Task: estimate the GW (G0W0@r²SCAN) result for Ge₂H₂Cl₄ (No. 14).
Answer: calculated VBM–CBM gap 6.97 eV

Q: What does LAK give for LaBiS (No. 129) (ε_biax = -2.4% in the (001) plane, all other strains zero)?
A: The calculated VBM–CBM gap is 0.00 eV.

Task: estimate the MS1 result for In3GaP2Sb2 (Pm).
Answer: calculated VBM–CBM gap 0.00 eV

Q: What does GW (G0W0@r²SCAN) give for Ga₄GeSb₂Te (No. 42) (I4̄2m configuration)?
A: The calculated VBM–CBM gap is 0.85 eV.

Q: What does DFT (LDA) give for ZrSeTe (P-1)?
A: The calculated VBM–CBM gap is 0.00 eV.

Q: What does DFT-PBEsol give for Co₂PtSnGe (No. 38) (external pressure of 6 GPa)?
A: The calculated VBM–CBM gap is 0.00 eV.

Q: What does DFT-HSE06 give for Hf₂IrAl₅ (No. 12)?
A: The calculated VBM–CBM gap is 0.00 eV.

Q: What does r²SCAN+rVV10 give for ScV₂B₆ (No. 191)?
A: The calculated VBM–CBM gap is 0.00 eV.

Task: estimate the DFT-r2SCAN result for NaCl-type YC.
Answer: calculated VBM–CBM gap 0.00 eV

Task: estimate the DFT-HSE06 result for PbS (P63mc) (on the lattice of PbSe).
Answer: calculated VBM–CBM gap 0.91 eV
In the lab, unstrained PbS (cubic, Fm-3m) shows a band gap of 0.41 eV (298 K).

Task: estimate the DFT-HSE06 result for BaPtIrSi₂ (No. 119) (in the unit cell of BaPtIrGe₂).
Answer: calculated VBM–CBM gap 0.00 eV

Task: estimate the r²SCAN+D4 result for C16H15 (P-1) (at 1 GPa) (remark: doubtful: the cell isn't fully relaxed).
Answer: calculated VBM–CBM gap 1.24 eV